First-principles data

Task: estimate the LAK on r2SCAN geometries result for an In atom (bonded to 6 O; 3.21 Å from the defect) at an O vacancy (charge +2; the missing O was bonded to 1 In and 2 Ga; nearest metals Ga at 2.0 Å, Ga at 2.1 Å, In at 2.2 Å, Ga at 3.2 Å and In at 3.2 Å) in amorphous In-Ga-O with In:Ga = 3:1 (remark: such values missed their lab check, which had only other elements; a learned potential made the glass).
Answer: ¹¹⁵In quadrupolar coupling constant C_Q -240 MHz

Task: estimate the CCSD(T)-corrected RPA+rSE//r2SCAN+rVV10 result for AlCl3* on diamond(100)-2×1 with singly H-terminated dimer atoms (coverage 0.99 per nm², intact) (remark: not checked against measurements; counts from the monomer, though the vapour can be largely dimers).
Answer: E_slab+ads − E_slab − E_ads,free -0.38 eV

Task: estimate the HSE06 ΔSCF on r2SCAN+rVV10 geometries result for a surface Si atom (bonded to 3 Si, and to Hf of the adsorbate; 0.2 Å above the adsorbate-free surface's top heavy atom) beside the adsorbed product of the step Si-H* + Hf(NEt2)4 → Si-Hf(NEt2)3* + HNEt2 on Si(100)-(2×1), with one H on each dimer atom (coverage 0.85 per nm²) (remark: its lab check passed, but had no case like this; the product may have lower forms).
Answer: Si 2p3/2 binding energy (referenced to the vacuum level of the adsorbate-free surface, calibrated to one measured line) 103.65 eV and E_B(Si 2p3/2) − E_B(substrate Si 2p3/2) -0.26 eV

Q: What does DFT-r2SCAN give for near-interfacial V_O in an amorphous Al2O3/In3GaZn2O8 bilayer, both layers amorphous (2.4 Å into the amorphous In3GaZn2O8 from interface 2, total charge 0, reaction: the O vacancy + H2 → 2 H on its cations) (remark: one path at one site in one model; not checked against measurements)?
A: The forward activation energy is 1.37 eV, the reverse barrier is 0.91 eV and the reaction energy, ΔE is 0.46 eV.

Q: What does DFT-r2SCAN give for polar orthorhombic (Pca21) HfO2 with Al on 12.5% of the cation sites, Ge on 6.25% of the cation sites and compensating vacancies on 3.12% of the O sites (stress-free, one quasi-random Hf26Al4Ge2O62 cell, single domain, axis 1 the long one and 3 along the polarization as counted from fluorite) (remark: not checked against measurements; the polar phase is strongly distorted; uncertain, as one strain is very soft)?
A: The piezoelectric strain constant d33 is -1.6 pm/V, the piezoelectric strain constant d31 is -5.2 pm/V, the piezoelectric strain constant d32 is -0.9 pm/V, the piezoelectric strain constant d15 is -14.1 pm/V and the piezoelectric strain constant d24 is 3.7 pm/V.

Q: What does DFT-r2SCAN give for an O atom (bonded to 1 In and 3 Zn; 3.26 Å from the defect) at interstitial H (charge +1; as a hydroxyl; nearest metals Zn at 2.4 Å, In at 2.5 Å, Zn at 2.6 Å, In at 2.7 Å and Zn at 2.7 Å) in amorphous In-Zn-O with In:Zn = 1:1 (remark: not checked against measurements; a learned potential made the glass; includes a lasting rearrangement of the glass; without the cell's charged background, about 0.2 eV higher per unit of positive charge; with the core hole its sign may differ)?
A: The O 1s XPS binding energy shift (initial-state approximation) referenced to the mean of all O sites in the defect-free film is 0.43 eV and the defect-induced initial-state shift in the O 1s binding energy of the same atom is 0.26 eV.

Task: estimate the DFT-r2SCAN result for the C_N-V_N associate in BN (F-43m) (charge +2, atom: C with 4 B at 1.48 to 1.64 Å, part of the defect).
Answer: ground-state Bader charge of C -2.45 e

Q: What does PBEsol ΔSCF on r2SCAN geometries give for the C_N-O_N associate in beta-Si3N4 (charge 0, on the N site with 3 Si at 1.73 to 1.74 Å and the N site with 3 Si at 1.73 Å, atom: O with 3 Si at 1.75 to 1.86 Å, part of the defect) (remark: such values missed their lab check)?
A: The O 1s binding energy minus that of oxygen substituting for nitrogen in charge state +1 is -0.81 eV.